Calculated properties

Formula & Symmetry & System & Method & Remark & Result \\
\hline
low-cristobalite SiO2(101) carrying 4.9 single (Q³) SiOH groups per 100 Å² & - & reaction La-O-H* + InMe3 → La-O-InMe2* + CH4 (next cycle's ligand exchange; following O-H* + LaCp3 → O-La(C5H5)2* + CpH and then O-La(C5H5)2* + H2O → O-La(C5H5)(OH)* + CpH and then O-La(C5H5)(OH)* + H2O → O-La(OH)2* + CpH; the grafted La is bonded to two O and two OH of the surface), A_cell = 1.63 nm² & HSE06-D3(BJ)//r²SCAN+rVV10 & the reference surface relaxed to a lower form; the starting fragment isn't quite the equation's & calculated gap of the thin slab with its surface states (before the step) 6.59 eV; highest occupied level of the slab (before the step, relative to vacuum) -7.80 eV; lowest unoccupied level of the slab (before the step, relative to vacuum) -1.21 eV; calculated gap of the thin slab with its surface states (at the transition state) 5.17 eV; calculated gap of the thin slab with its surface states (after the step, with any gaseous product gone) 5.98 eV; highest occupied level of the slab (after the step, with any gaseous product gone, relative to vacuum) -7.30 eV \\
Nb substituting for Ti in amorphous Ru50Ti50 & - & mean value over the sites sampled & r²SCAN & not checked against measurements; a learned potential made the glass; only 1 site gave a value & substitution energy (against bulk Nb and bulk Ti) 0.64 eV \\
Ga-for-Mo substitution in a freestanding 2H-phase MoTe2 monolayer & - & - & dielectric-dependent range-separated hybrid r²SCAN & such values missed their lab check & transition level above valence band (-1/-2) 1.65 eV; transition level below conduction band (-1/-2) 0.26 eV; transition level relative to the vacuum level (-1/-2) -3.75 eV \\
hexagonal lanthanum oxide & P-3m1, no. 164 & nickel atom occupying a lanthanum lattice site (NiLa), spin magnetic moments of 2 and 1 μB in charge states -1 and -2, respectively, metastable in charge state -1 & r²SCAN & it has rearranged away from the named sites; such values missed their lab check & emission width at 0 K (electron capture at charge -1) 0.44 eV \\
hawleyite (cadmium sulfide) & - & rhenium atom occupying a cadmium lattice site (ReCd) & r²SCAN with HSE06 band edges & such peaks were too low in GaN & emission peak if radiative (electron capture at charge +2) 0.80 eV \\
dissociation of adsorbed CH3NH2 into CH2NH2* and H* on Al-terminated NiAl(100) & - & - & optB88-vdW//rev-vdW-DF2 & the same calculation in rev-vdW-DF2 missed its lab check & activation barrier from the adsorbed reactant 1.27 eV; energy of the transition state relative to the gas-phase reactant -0.21 eV \\
GeSe (amorphous) & - & reaction Ge-Ge + HCl → Ge-Cl + H-Ge of one molecule with one Ge-Ge bond, at one 2.5 Å bond picked as typical, with the attacked Ge bonded to 3 Se and 1 Ge, and the leaving Ge to 4 Ge at angles of 82°, 107° and 112° to the bond, with the molecule beside it, before it reacts & r²SCAN+rVV10 & a learned potential made the glass & distance from the attacked Ge to the leaving Ge 2.51 Å; distance from the attacked Ge to the molecule's Cl 2.99 Å; distance from the molecule's Cl to the transferred H 1.34 Å; distance from the leaving Ge to the transferred H 4.01 Å \\
gaseous InMe2(dmae) & - & name: (2-dimethylaminoethoxo)dimethylindium & G0W0@ωB97X-D3(BJ)//ωB97X-D3(BJ) & - & binding energy of occupied level 1 (counted from the highest, with levels of like energy grouped) 8.5 eV \\